Computed values

(CH3)3CNH2* dissociation to CH3C(CH2)(CH3)NH2* + H* on PF3/Mo(110) with 3.6 PF3 species/nm², 1.12 nm² cell by harmonic transition-state theory on r2SCAN+rVV10//rev-vdW-DF2 (remark: the same calculation in rev-vdW-DF2 missed its lab check on clean surfaces' barriers; any barrier to entering the layer is left out; may be too fast, as any rise to the separated fragments isn't counted) -> log10 of the reaction probability per collision from the gas (300 °C, if the layer doesn't block it) 0.0